1. rhombohedral Li2Zn (space group R3m), on the lattice of Li2Ag: DFT (PBE) nearest-neighbor distance averaged over all atoms 2.785 Å, mean distance between the zinc site and the 12 closest atoms 2.876 Å
2. Ti3SSe5, free-standing 2D crystal: DFT-LDA nearest-neighbor distance averaged over all atoms 2.462 Å, height difference Δz between the highest and lowest atoms 3.126 Å, lattice parameter along the a axis 3.407 Å, b 17.74 Å, mean distance between the titanium site and the 6 closest atoms 2.490 Å
3. Pb3ZrTi2O9 (space group Pm), -1.5% uniaxial strain along [010], other dimensions held: DFT (PBEsol) nearest-neighbor distance averaged over all atoms 2.014 Å, shortest Zr–neighbor distance in the first coordination shell 1.962 Å, distance from Zr to its farthest first-shell neighbor 2.109 Å
4. Cd7Sn (space group P4/mmm), +4.5% shear strain between [001] and [100]: DFT (r2SCAN) nearest-neighbor distance averaged over all atoms 3.085 Å, shortest Sn–neighbor distance in the first coordination shell 3.143 Å, distance from Sn to its farthest first-shell neighbor 3.338 Å
5. monoclinic ordered WSe1.75Te0.25 (space group Cm), +1.6% uniaxial strain along [010], other dimensions held: PBE+D3(BJ) nearest-neighbor distance averaged over all atoms 2.551 Å, shortest W–neighbor distance in the first coordination shell 2.530 Å, distance from W to its farthest first-shell neighbor 2.716 Å
6. rhombohedral Ti4WC5 (space group R-3m), +1.6% biaxial strain in the (0001) plane, other dimensions held: DFT (PBE) nearest-neighbor distance averaged over all atoms 2.186 Å, shortest W–neighbor distance in the first coordination shell 2.191 Å, distance from W to its farthest first-shell neighbor 2.191 Å
7. tetragonal CaPd2As2 (space group I4/mmm), on the lattice of LaPd2As2: DFT (PBE) nearest-neighbor distance averaged over all atoms 2.710 Å, mean distance between the calcium site and the 16 closest atoms 3.370 Å
8. orthorhombic TiTa (space group Cmmm), on the lattice of TiMo: DFT (PBE) nearest-neighbor distance averaged over all atoms 2.673 Å, mean distance between the tantalum site and the 14 closest atoms 2.931 Å
9. trigonal TaVN (space group P3m1), on the lattice of TaNbN: DFT (PBE) nearest-neighbor distance averaged over all atoms 2.131 Å, mean distance between the vanadium site and the 3 closest atoms 2.091 Å
10. tetragonal Mn4CoP (space group P4/mcc): DFT (PBE) nearest-neighbor distance averaged over all atoms 2.218 Å, lattice parameter along the a axis 5.349 Å, lattice parameter c 4.552 Å, mean distance between the manganese site and the 15 closest atoms 2.650 Å
11. monoclinic PtAgCu2 (space group P2), on the lattice of NiAgCu2: DFT (PBEsol) nearest-neighbor distance averaged over all atoms 2.560 Å, mean distance between the platinum site and the 12 closest atoms 2.614 Å
12. rhombohedral ordered Cd0.5Zn0.5SnO3 (space group R3), +1.12% shear strain between [1-100] and [0001]: DFT (PBEsol) nearest-neighbor distance averaged over all atoms 2.059 Å, shortest Zn–neighbor distance in the first coordination shell 2.046 Å, distance from Zn to its farthest first-shell neighbor 2.316 Å
13. Ga-jadeite (NaGaSi2O6), +2.25% uniaxial strain along [010], other dimensions held: DFT (PBE) nearest-neighbor distance averaged over all atoms 1.747 Å, shortest Ga–neighbor distance in the first coordination shell 1.958 Å, distance from Ga to its farthest first-shell neighbor 2.161 Å
14. monoclinic IrPd2Ni5Si8 (space group Pm), +1.5% uniaxial strain along [100], other dimensions held: DFT (PBE) nearest-neighbor distance averaged over all atoms 2.344 Å, shortest Ir–neighbor distance in the first coordination shell 2.402 Å, distance from Ir to its farthest first-shell neighbor 2.910 Å
15. rhombohedral LiAlPCl (space group R3m), on the lattice of LiAlPBr: DFT-LDA nearest-neighbor distance averaged over all atoms 2.327 Å, mean distance between the chlorine site and the 4 closest atoms 2.625 Å
16. tetragonal ordered SnZr0.5Ti0.5O3 (space group P4/mmm), on the lattice of Pb2ZrTiO6: DFT (PBEsol) nearest-neighbor distance averaged over all atoms 2.136 Å, mean distance between the tin site and the 12 closest atoms 2.855 Å
17. rhombohedral PdPt3 (space group R-3m), on the lattice of PdNi3: DFT (PBEsol) nearest-neighbor distance averaged over all atoms 2.507 Å, mean distance between the platinum site and the 12 closest atoms 2.547 Å
18. tetragonal HfNbO4 (space group P-4m2), -3.6% uniaxial strain along [110], other dimensions held: DFT (PBE) nearest-neighbor distance averaged over all atoms 2.035 Å, shortest Hf–neighbor distance in the first coordination shell 2.044 Å, distance from Hf to its farthest first-shell neighbor 2.044 Å
19. orthorhombic Fe3Co (space group Cmmm), +1.5% uniaxial strain along [001], other dimensions held: DFT-LDA nearest-neighbor distance averaged over all atoms 2.383 Å, shortest Co–neighbor distance in the first coordination shell 2.383 Å, distance from Co to its farthest first-shell neighbor 2.403 Å
20. MnFe4Co3 (space group Cmm2), +1.5% biaxial strain in the (001) plane, other dimensions held: DFT (PBE) nearest-neighbor distance averaged over all atoms 2.459 Å, shortest Fe–neighbor distance in the first coordination shell 2.456 Å, distance from Fe to its farthest first-shell neighbor 2.495 Å
21. rhombohedral Ca3In3CdPb (space group R-3m), on the lattice of Ca3La3CdPb: DFT (PBEsol) nearest-neighbor distance averaged over all atoms 3.476 Å, mean distance between the indium site and the 12 closest atoms 3.538 Å
22. monoclinic Sc2YAlN4 (space group Cm), on the lattice of Sc2InAlN4: DFT (PBE) nearest-neighbor distance averaged over all atoms 2.154 Å, mean distance between the yttrium site and the 6 closest atoms 2.323 Å
23. Mo4SSe3Te4 (space group P3m1), +1.6% biaxial strain in the (0001) plane, other dimensions held: PBE+D3(BJ) nearest-neighbor distance averaged over all atoms 2.599 Å, shortest Se–neighbor distance in the first coordination shell 2.548 Å, distance from Se to its farthest first-shell neighbor 2.558 Å
24. Sc3GaAlN5 (space group R3m), on the lattice of Sc3InAlN5: DFT (PBE) nearest-neighbor distance averaged over all atoms 2.221 Å, mean distance between the gallium site and the 6 closest atoms 2.212 Å